Simulation summary

NiSi (nickel monosilicide) (space group Pnma, orthorhombic), off-center N_Ni paired with off-center O_Ni, MnP structure type, 96-site cell, separated by 3.24 Å (3.34 Å between the unrelaxed lattice sites), 1 common host neighbour(s), N with 3 Si and 1 Ni neighbours, O with 3 Si neighbours
functional: r²SCAN
remark: not checked against measurements; may include binding to the vacancies beside the guests; the interaction reaches far, so further shells and periodic images may matter
Eb (positive if bound): -0.440 eV

bare Mo(110), band of the C-H stretch of CH bonded to two C and three Mo (mixed with the C-H stretch of CH bonded to two C, Mo and Pt; the higher in wavenumber of 2 such; one mode per cell) at the reacting site after the step Pt(MeCp)Me3 → Pt(MeCp)Me2* + Me*, 1.1 nm² cell
functional: PBEsol
remark: such values missed their lab check in r2SCAN+rVV10; other bonds also changed, which the equation doesn't show; the product may have lower forms
harm. freq.: 2936 cm-1

three-coordinated Si defect (2 × Si, 1 × O neighbors) near the interface of Si(001) with Al₂O₃, 0.6 Å into the Si from interface 2, the lower (001) face of Si against Al2O3, total charge 0, reaction: Si• + HCl → Si-Cl + H
functional: r²SCAN
remark: one path at one site in one model; the released atom ends up bonded, not free; an end point may not be fully relaxed; more than one step, with one saddle converged; the path dips below its start; the path dips below its end; only H's modes are counted; not checked against measurements
ZPE(TS) − ZPE(initial state), H isotope: -0.034 eV
zero-point energy correction to the forward activation energy, with deuterium: -0.024 eV
change in reverse barrier height due to zero-point energy, H case: -0.022 eV
zero-point vibrational energy correction to the reverse activation barrier, deuterium isotope: -0.016 eV
ΔE_ZPE (reaction, H): -0.012 eV
reaction ZPE change, products minus reactants, with D: -0.009 eV

a single Si adatom on Ag(100)
functional: PBEsol
remark: the same calculation in r2SCAN+rVV10 missed its lab check on barriers
activation energy for adatom hopping along the easiest direction: 0.967 eV
exchange diffusion barrier with a surface atom: 0.453 eV

rutile SnO2 (space group P42/mnm), Zn on Sn's site, charge 0, spin 1, about C2v symmetry, nucleus: Sn with 6 O at 2.05 to 2.08 Å, 4.8 Å from the atom with the most spin, mean of 4 alike
functional: r2SCAN on HSE06 geometries
remark: a lower, rearranged state exists
∫(ρ↑ − ρ↓) dV over the atom's Voronoi cell: 0.000 electrons

loss of H⁺ from [Ba(C₂HO₄)(H₂O)₇]⁺ with uptake of H₂O, giving neutral [Ba(C₂O₄)(H₂O)₈] in aqueous solution, ligand, in any protonation state: oxalate
functional: r2SCAN-D4/SMD//B3LYP-D4 with 12 explicit outer waters
remark: the same calculation in ωB97M-V/SMD missed its lab check; the method's mean absolute error on like measurements is 2.6 log units
dissociation constant (pKa, 25 °C): 2.2

SiO₂(101) (α-cristobalite, single SiOH: 4.9 nm⁻²), C atom (in C10H10O3Sc; bonded to H, 2 C and Sc; C-C 1.41 to 1.42 Å, C-Sc 2.45 Å; one of 5 alike) of the adsorbed product of the step O-Sc(C5H5)2* + O3 → O-Sc(C5H5)(C5H5O3)* (earlier: ScCp3 binds at O-H and loses Cp as CpH), coverage 0.61 × 10¹⁴ cm⁻²
functional: r2SCAN ΔSCF on r2SCAN+rVV10 geometries
remark: its lab check passed, but had no case like this; the product may have lower forms
C 1s core-level binding energy (CLBE, from the surface's pre-adsorption vacuum level, aligned to one measured peak): 289.75 eV

(110) MgF₂, ligand transfer F* + B(CH3)3 → CH3* + BF(CH3)2, which hands CH3 to a top Mg atom (originally bonded to 5 F), lateral cell area of 1.58 nm²
functional: ωB97M-V//r2SCAN+rVV10
remark: not checked against measurements
pre-reaction adsorption energy, negative for a bound state: -0.80 eV
energy change from the separated reactants to the products as adsorbed, desorption not included: 1.18 eV
reaction energy from the separated reactants to the separated products, in the surface's lowest form found: 1.89 eV

Co_i in amorphous GeSe, charge state +1, averaged over cells
functional: r²SCAN
remark: not checked against measurements; a learned potential made the glass; charge or spin leaves the guest in some cells; an electronic state is unsure
diffusion barrier for 10 Å of travel starting at the global-minimum site: 1.50 eV

In-Ga-Zn oxide (amorphous, 1:2:1 metal atomic ratio), Ga atom (bonded to 4 O at 1.83 to 1.84 Å), defect-free quenched configuration #8
functional: HSE06 on r2SCAN geometries
remark: such values missed their lab check; a learned potential made the glass; the sign means little, as η is near 1
⁷¹Ga quadrupolar coupling constant C_Q: 3.5 MHz

an interstitial H2 molecule in amorphous In-Ga oxide (In:Ga = 1:2), mean over sites beside voids
functional: HSE06 (relaxed in HSE06)
remark: a learned potential made the glass; not checked against measurements
minimum Ea for one intersite jump of H₂ (q = 0): 0.91 eV

Ti (titanium) (space group P6₃/mmc, hexagonal), unsupported (0001) film with a thickness of 1.16 nm, made, at 300 K, for charge transport in the [112̄0] direction in a slab of 5 atomic planes
functional: RPBE on rescaled r2SCAN geometries
remark: not checked against measurements; functionals differ widely on its moments
Sharvin conductance per unit width: 8.64 G₀/nm
Sharvin conductance per unit area: 0.571 ×10¹⁵ S/m²
area-normalized ballistic conductance relative to bulk: 0.921
σ/σ_bulk in the constant relaxation time approximation with τ = τ_bulk: 0.748
max(Gup, G_down)/G_total in the ballistic limit: 50 %

reaction ZrCp2Cl2* → ZrCp2Cl* + Cl* on Si-terminated ZrSi2(021) (axes c < a < b)
functional: harmonic transition-state theory on rev-vdW-DF2
remark: this method missed its lab check on barriers; DFT didn't follow the whole path
log10 of the forward rate constant in s⁻¹ at 200 °C: 9.5
log10 of the forward rate constant in s⁻¹ at 300 °C: 10.0
log10 of the forward rate constant in s⁻¹ at 400 °C: 10.4
log10 of the site-normalized backward rate constant in s⁻¹ at unit coverages, 300 °C: 6.8
log10 γ at 300 °C, γ = reaction probability per gas-surface collision: 0.0

boron at the coincidence-site-lattice interface between copper (111) and tantalum-terminated rock-salt TaN(111), Γ = 1/0.72 atoms/nm², 13:9 interface supercell, twisted by 13.9°, TaN lattice strained -2.3% and -2.3%
functional: r²SCAN
remark: this method missed its lab check; an idealized interface, with no sites tried inside the TaN; the partner has distorted; the conductor would break within itself first
Rice-Wang change in work of separation per solute atom, solute on the TaN fracture surface (negative if embrittling): 0.03 eV
solute effect on work of separation, ΔW_sep per unit area, solute on the TaN cleavage surface: 0.01 J m⁻²

glassy MgSiO₃, reaction Mg-O + NH3 → Mg-NH2 + H-O of one molecule with one Mg-O bond, at one 1.88 Å bond picked for a low product, with the attacked Mg bonded to 4 O, and the leaving O to 1 Si and 2 Mg at angles of 118° and 119° to the bond, at the transition state
functional: r2SCAN+rVV10
remark: a learned potential made the glass; other bonds change too; the attacked bond doesn't fully break
imaginary frequency (rest of the glass fixed): 547 cm-1
Mg(attacked)–O(leaving) distance: 2.27 Å
Mg–N distance (attacked atom to the molecule's N): 2.23 Å
distance between the N of the molecule and the transferred H: 1.38 Å
O(leaving)–H(transferred) distance: 1.17 Å

polar orthorhombic (Pca21) Hf0.5Zr0.5O2 with Sr on 3.12% of the cation sites and compensating vacancies on 1.56% of the O sites, (001) film at +1% biaxial strain, one quasi-random Zr16Hf15SrO63 cell, uniform polarization reversal with oxygen crossing the cation planes, through Pbcm
functional: HSE06 on r2SCAN+rVV10 geometries
theoretical energy gap (at the transition state): 4.8 eV

the reaction SiN(CH3)2* → N(CH3)2* + Si* on Ru/Si-terminated CsCl-type RuSi(110) precovered with 6.2 C per nm², 0.97 nm² cell
functional: rev-vdW-DF2
remark: this method missed its lab check on clean surfaces' barriers; the surface itself rearranges; the layer rearranges into a higher form than its reference, and a lower one may exist; an adsorbed state may be short-lived; the saddle has no imaginary mode on a rigid slab; may include a further rebuilding of the surface; the barrier may be too low, as DFT didn't follow the whole path; the saddle is mainly another motion than the bond's breaking
Ea from the adsorbed reactant: 0.79 eV

aqueous oxidation of the Si-H bond of Si(CH3)3-H (a cluster model of hydrogen-rich SiC or SiCO) by H2O2, single-step oxidation in 1 M etchant, 3 extra water molecules treated explicitly
functional: r2SCAN-D4/SMD//B3LYP-D4
remark: this method missed its lab check
complexation free energy at 25 °C (reactant complex minus separated reactants): 26.7 kJ/mol
free energy of activation relative to isolated reactants at 25 °C for silicon–oxygen and hydrogen–oxygen bond formation with silicon–hydrogen and oxygen–oxygen bond cleavage and transfer of 4 H: 90.3 kJ/mol
Gibbs energy ΔG of the post-reactive complex relative to the reactants at infinite separation (25 °C): -419.6 kJ/mol

amorphous In-Zn oxide (In:Zn = 1:2), H atom (neighbours Zn at 1.60 Å (which has 3 O), In at 2.19 Å (6 O); nearest O at 2.52 and 2.61 Å) at interstitial H (charge -1; as H on metal; nearest metals Zn at 1.6 Å, In at 2.2 Å, Zn at 2.4 Å, In at 3.1 Å and Zn at 3.1 Å)
functional: LAK on r2SCAN geometries
remark: such values missed their lab check, which had only other elements; a learned potential made the glass; usually not the lowest form at this charge
²H C_Q: 0.071 MHz
asymmetry ηQ of the quadrupole coupling tensor: 0.03

amorphous Ga-Zn oxide (Ga:Zn = 1:2), O atom (neighbours Ga at 1.87 Å (which has 3 O), Zn at 1.92 Å (4 O), Zn at 2.02 Å (4 O), Zn at 2.17 Å (5 O); 3.15 Å from the defect) at an O vacancy holding one H (charge 0; as H on metal; the missing O was bonded to 2 Ga and 1 Zn; nearest metals Ga at 1.7 Å, Ga at 2.0 Å, Zn at 2.1 Å, Zn at 2.5 Å and Zn at 3.4 Å)
functional: LAK on r2SCAN geometries
remark: a learned potential made the glass; this form is never the stable one in HSE06
s-projected atomic spin population (PAW sphere): 0.005 electrons
spin-up minus spin-down p occupancy of the atom's PAW sphere: 0.045 electrons

zinc-blende InP (space group F-43m), Re on In's site, net spin 2 μB at charge +2 and 1 μB at charge +1
functional: DD-r2SCAN
(2+/+) charge transition level above the VBM: 0.29 eV
(2+/+) charge transition level below the CBM: 1.19 eV

CH₂CH₂I on MeCp-covered Ru(0001) (MeCp coverage 1.9 nm⁻²), simulation cell of 1.59 nm² in the surface plane
functional: optB88-vdW//rev-vdW-DF2
remark: the same calculation in rev-vdW-DF2 missed its lab check on clean surfaces; an adsorbed state may be short-lived
formation energy relative to CH₄(g), HI(g) and H₂(g): 0.69 eV

wurtzite-structure GaN containing 8.33 at.% magnesium and 8.33 at.% zirconium relative to total cations, (0001) layer under equibiaxial strain of 0%, one Ga₄₀Mg₄Zr₄N₄₈ special quasi-random cell, domain-wall-free polarity inversion through the h-BN-like layered structure
functional: PBEsol
remark: the same calculation in r2SCAN+rVV10 missed its lab check; real films switch at far lower fields
intrinsic Ec from the steepest slope of the path (forward): 33.4 MV/cm
intrinsic coercive field from the maximum slope of the switching path, backward: 33.2 MV/cm

amorphous ZnSnO3, reaction Zn-O + HF → Zn-F + H-O of one molecule with one Zn-O bond, mean over 3 typical bonds
functional: r2SCAN+rVV10
remark: this method missed its lab check on reaction energies; a learned potential made the glass; the search is unsure in glasses with a metal; many such bonds gave no path; at some sites the attacked bond doesn't fully break; at some sites it includes a lasting rearrangement of the glass
product-state energy with the free molecule plus empty glass as the zero of energy (negative = more stable): -0.15 eV